formula & space group & system & method & remark & result & measured \\
\hline
CuGaS₂ & Pmn2₁ & Ge-for-Ga substitution, 12.5% Ge substitution & r²SCAN & doubtful & density of states within about 0.4 eV of the Fermi level 0.138 states/eV per atom & - \\
ordered PdSi₀.₅Ge₀.₅(010) & Pmc2₁ & slab thickness = 6.2 Å & r²SCAN & - & work function 4.27 eV & - \\
Ca2PbF6 & P-3m1 & (10-10) surface, 3.5 Å film & PBE0@PBE & - & electron affinity 2.87 eV & - \\
HfTaSe₂Te₂ & Pm & 2D form, N = 2 layers & PBE+D3(BJ) & - & cleavage energy 0.59 J/m2 & - \\
ordered Cd₀.₁₂₅Hg₀.₁₂₅Zn₀.₇₅Se & Cm & - & Stillinger-Weber (force field) & - & volume 24.0 Å³/atom & - \\
SnSb₂Te₄ & R-3m & 2D form, 1L nanosheet & LDA & - & ionization energy 5.09 eV & - \\
ordered PtSSe₀.₅Te₀.₅ & P3m1 & 2D form, N = 3 layers & PBE & doubtful & work function 5.73 eV & - \\
Bi₂S₃ & R-3m & - & r²SCAN+D3(BJ) & - & lattice constant a 4.014 Å; lattice constant c 28.04 Å; density 6.546 g/cm³; mean distance to the nearest neighbour 2.773 Å; mean spacing of the layers 9.346 Å & Bi2S3 (Pnma): density = 7 g/cm³ \\
ordered SnS₀.₅Se₀.₅ & Amm2 & 2D form, N = 2 layers & rev-vdW-DF2 & doubtful & electron affinity 3.77 eV & - \\
CaYAgGe & C2/m & - & PBE & - & energy of formation -0.50 eV/atom & - \\
ordered Sb₂S₀.₅SeTe₁.₅ & Cm & - & PET-MAD-S 1.6+D3(BJ) (machine-learned potential) & without LO-TO splitting & top optical phonon 192 cm-1 & - \\
MgZnO2 & P4/mmm & N substituting for O (next to 4 Mg and 2 Zn), 1 in 16 & LDA & - & computed widest gap near the Fermi level 1.373 eV; computed gap between filled and empty levels 0.000 eV & Mg0.5Zn0.5O (alloy): band gap = 4.5 eV (film, metastable solid solution) \\
Ir₂PdNiGe₄ & Pm & - & PW91 & doubtful: it includes the strain energy of another functional's geometry & energy of formation -0.34 eV/atom & - \\
NaYAgIn & P4mm & (110) surface, 5.1 Å film & r²SCAN & - & work function 3.12 eV & - \\
AlGaHfMoO₈ & Cm & - & PBEsol & - & volume 12.2 Å³/atom & - \\
ordered AlAs₀.₇₅Sb₀.₂₅ & Cm & Cd-for-Al substitution (site 4 of 4), at a (10-10) biaxial strain of +1.2% (ordered structure's axes), site fraction 1/16 & PBEsol & - & lattice constant a 7.043 Å; lattice constant b 4.149 Å; lattice constant c 13.78 Å; mean distance from the doped site to its 4 nearest neighbours 2.618 Å; change in volume per atom -0.173 % & - \\
Fe₂Se₃O₉ & P6₃/m & - & PBE+U & not the ground state & largest spin moment on one atom 4.205 μB & - \\
CsCl-type LaHg & Pm-3m & - & PBEsol & - & density of states within about 0.2 eV of the Fermi level 1.458 states/eV per atom; mean Fermi velocity 3.181 10⁵ m/s & - \\
GeSc₄Te₇ & P-3m1 & neutral Sc monovacancy (site 1 of 2), 36-atom supercell, referenced to the pure elements & PBE & doubtful & defect formation energy 4.44 eV & - \\
2H-AlP & - & neutral P self-interstitial, 36-atom host supercell, Al-rich regime & PET-OMat-S (machine-learned potential) & - & defect formation energy 4.27 eV & - \\
LiAg₂ & P2/m & - & MACE-MPA-0 (machine-learned potential) & - & volume 17.0 Å³/atom & - \\
InGa2N3 & Cmc21 & (100) surface, 10.0 Å film & HSE06@PBE & - & computed smallest direct gap 2.177 eV & - \\
LiFeF₄(100) & Cmmm & slab thickness = 9.7 Å & PBEsol & not the ground state; doubtful: it includes the strain energy of another functional's geometry & surface energy 1.49 J/m2 & - \\
SnSSe & P3m1 & - & PBE+D3(BJ) & - & lattice constant a 3.752 Å; lattice constant c 11.86 Å & - \\
BiAuO3 & Ama2 & (010) surface, 19.8 Å film & PBE & - & ionization energy 5.36 eV & - \\
ordered TaAs₀.₇₅P₀.₂₅ & C2 & neutral Ta monovacancy (site 1 of 3), 32-atom supercell, referenced to the pure elements & r²SCAN & - & defect formation energy 3.45 eV & - \\
ordered CdSe₀.₄Te₀.₆ & Cm & neutral Se on the Te site (site 2 of 3), 30-atom supercell, referenced to the pure elements & PET-OMat-S (machine-learned potential) & - & defect formation energy -0.29 eV & - \\
PbGe(11-20) & R-3m & slab thickness = 5.1 Å & PBE & - & work function 3.89 eV & - \\
Hf₂ZrS₄Se₂ & C2/m & 2D form, N = 2 layers & PBE+D3(BJ) & - & mean distance to the nearest neighbour 2.570 Å; height between the outermost atoms 9.155 Å; mean spacing of the layers 5.912 Å & - \\
Ti₃Al₂N₅ & C2/m & - & r²SCAN & - & volume 9.0 Å³/atom & - \\
ordered InP₀.₈As₀.₂(100) & Imm2 & slab thickness = 8.5 Å & PBE & - & mean distance to the nearest neighbour 2.565 Å; distance between the film's outermost nuclei 7.151 Å; shortest distance between two atoms 2.546 Å & - \\
thortveitite-type Cd₂V₂O₇(110) & - & slab thickness = 5.5 Å & PBE & - & mean distance to the nearest neighbour 1.810 Å; distance between the film's outermost nuclei 4.398 Å; shortest distance between two atoms 1.704 Å & - \\